Computed values

Calculations on the Fe-Co-Pt compound Fe2Co5Pt [No. 160] with DFT-PBEsol yield a lattice parameter a of 2.556 angstrom and a c-axis length of 48.51 angstrom. Calculations on the Sr-Pd-Cu-Ga compound Sr2Pd4CuGa3 [No. 115] with DFT-r2SCAN yield a lattice parameter a of 4.346 angstrom and a c-axis length of 10.35 angstrom.